DFT results

VPt2Se6 (vanadium platinum selenide) (C2/m) (-3% biaxial strain parallel to (001)) was studied in PBE+D3(BJ), where its magnetic moment per atom equals 0.14 μB per atom. Within DFT-PBEsol, CeRu2Si2 (cerium ruthenium silicide) (I4/mmm) (-1% biaxial strain parallel to (100)) is found to have a magnetic moment per atom of 0.02 μB per atom. Within DFT-PBE, YRe2Fe10 intermetallic (Immm) is found to have a magnetic moment per atom of 1.46 μB per atom. Within DFT-PBE, NaLaVO4 (I4mm) (spins ferromagnetic) is found to have a magnetic moment per atom of 0.11 μB per atom. Fe5Co intermetallic (P-3m1) was studied in DFT-PBEsol (remark: doubtful), where its magnetic moment per atom equals 1.17 μB per atom. Within PBE+U, Mn5InO7 (manganese indium oxide) (P63/mmc) is found to have a magnetic moment per atom of 0.00 μB per atom. LiCaFeF6 (lithium calcium iron fluoride) (P-31c) was studied in PBE+U, where its magnetic moment per atom equals 0.56 μB per atom. Within DFT-r2SCAN, Tl2CrV3O8 (thallium chromium vanadium oxide) (C2/m) is found to have a magnetic moment per atom of 0.50 μB per atom. NdAuPb intermetallic (P-3m1) was studied in r2SCAN+D3(BJ), where its magnetic moment per atom equals 1.34 μB per atom. Within DFT-r2SCAN, YSe2VO8 (Aem2) is found to have a magnetic moment per atom of 0.00 μB per atom. Within PBE+U, Li4Fe3O6 (lithium iron oxide) (P1) is found to have a magnetic moment per atom of 0.00 μB per atom. Ba2Mn2OSe2F2 (I4/mmm) (ferromagnetically ordered) was studied in PBE+U, where its magnetic moment per atom equals 1.11 μB per atom.